Simulation summary

CaCo4In6 (I-42m, no. 121) | DFT-r2SCAN | (ρλ)_max (worst transport axis): 575 ×10⁻¹⁶ Ω m²
EuAlTeO6 (P312, no. 149), 151Eu Mössbauer parameters | DFT-r2SCAN | isomer shift (IS) at the Eu site relative to EuF3: 1.5 mm/s
YSc2ZrN4 (R3m, no. 160) | DFT-r2SCAN | reflectance (λ = 450 nm): 24 % | reflectance (λ = 550 nm): 14 % | reflectance (λ = 633 nm): 4 % | reflectance (λ = 650 nm): 5 %
Sr5Ag4Zn (P4/mmm, no. 123) | DFT-r2SCAN | bare Drude plasma energy: 4.81 eV | lowest unscreened intraband plasma energy over electric-field directions: 4.55 eV | lowest volume plasmon energy E_p: 7.17 eV | Q_LSP (−ε′/ε″) at 633 nm: 0.15 | α_s (opaque sample): 37 % | visible light transmittance of a 10 nm film: 44 %
MgAl4S7 (Pmn21) | DFT-r2SCAN | energy above the hull (EAH): 83 meV per atom | E_coh: 4.32 eV atom⁻¹ | mass density: 2.07 g/cm^3
Ba2ScAu3Sb4 (P-4m2, no. 115) | r2SCAN+rVV10 | shortest Au–Sb distance: 2.75 Å | shortest Sc–Sb distance: 2.89 Å | shortest Ba–Sb distance: 3.64 Å
CaAu10In (Pmmm, no. 47) | DFT-r2SCAN | average Bader charge of Ca: 1.55 e | average Bader charge of Au: -0.23 e | average Bader charge of In: 0.73 e
Y3Au4Ga4 (Immm, no. 71) | DFT-r2SCAN | (ρλ)_max (worst transport axis): 56.4 ×10⁻¹⁶ Ω m²
Sm2Ti2O5S2 (I4/mmm, no. 139) | DFT-r2SCAN | average Bader charge of Sm: 2.06 e | average Bader charge of Ti: 2.33 e | average Bader charge of O: -1.24 e | average Bader charge of S: -1.29 e
Na2PdSeS (Cmc2_1, no. 36) | r2SCAN shifted to the HSE06 gap | static index of refraction (electronic only): 2.52 | high-frequency relative permittivity: 6.37 | real refractive index (589 nm): 2.93 | double refraction at long wavelengths: 0.642 | Δn at 589 nm: 0.957 | energy at which direct absorption first reaches 1 per micrometre: 2.38 eV
ordered Ba0.2Sr0.8Mg (P4/mmm, no. 123) | DFT-r2SCAN | ratio of absorption cross-section to particle volume for a small sphere suspended in water at wavelengths of 400 to 700 nm: 33 μm²/μm³ | ratio of absorption cross-section to particle volume for a small sphere suspended in water at wavelengths of 700 to 1350 nm: 10 μm²/μm³
Nb5Rh4Cu (P4/mmm, no. 123) | DFT-r2SCAN | hyperbolic window width: 0.00 eV | mean imaginary dielectric constant ε₂ due to interband transitions at wavelengths of 800 to 2500 nm: 41